Simulation summary

BaAg2AlSe4 (I222) / PET-MAD-S 1.6 (machine-learned potential) (remark: doubtful) / E_f: -1.01 eV per atom
CaAl2S2Se2 (Cccm), neutral S vacancy, 56-atom cell, from the pure elements / DFT-PBEsol / E_form: 3.38 eV
(11-20)-oriented Nb2C surface (P-3m1), 7.8 Å thick film / DFT-r2SCAN / surface energy σ: 3.15 J/m²
SrPt2Zn4 (P42/mnm), (001) surface, 10.3 Å film / DFT-HSE06 / density of states within about 0.2 eV of the Fermi energy: 0.247 states/eV per atom
LiAlSe2 (I-42d), neutral aluminum vacancy (VAl), cell size N_atoms = 32 / DFT-PBEsol / total magnetic moment per cell: 1 Bohr magnetons / maximum spin magnetic moment on a single atom: 0.192 Bohr magnetons
Mg2Ir3Sb (P-3m1) / DFT-PBEsol / arithmetic mean of the Voigt and Reuss shear moduli: 58.62 GPa / Hill Young's modulus E_H: 158.8 GPa / elastic tensor component C11: 293.6 GPa / elastic tensor component C12: 133.8 GPa / elastic tensor component C13: 112.5 GPa / elastic tensor component C33: 336.7 GPa
Pb3Sn2SeTe4 (I4/mmm) / DFT-r2SCAN / cell parameter a: 4.531 Å / cell parameter along the c axis: 32.00 Å / density: 7.323 g/cm³ / mean NN distance: 3.154 Å / closest atom–atom distance: 3.047 Å
Hf3C2N (P-3m1) / DFT-HSE06 / density of states within about 0.2 eV of the Fermi energy: 0.128 states/eV per atom
CaCu2Al (R-3m) / r2SCAN+D3(BJ)-ATM / density of states within about 0.4 eV of the Fermi energy: 0.404 states/eV per atom
Sn5S8Se2 (P-3m1), Br substituting for S (site 3 of 4), 1 in 24 / rVV10 (remark: doubtful) / substitution energy: -0.21 eV
(001)-oriented Ag3Al surface (C2/c), 7.0 Å thick film / MACE-MPA-0 (machine-learned potential) / surface energy σ: 0.72 J/m²
(10-10)-oriented La3RhAl3Sn2 surface (P-62m), 12.9 Å thick film / rev-vdW-DF2 (remark: doubtful: it includes the strain energy of another functional's geometry) / surface energy σ: 0.95 J/m²